Calculated properties

## Mo3WS4Se4 [P1]
rev-vdW-DF2 results
remark: doubtful: it includes the strain energy of another functional's geometry
energy relative to the composition-weighted average of MoSSe and WSSe in their Cm forms: -4.808 meV/atom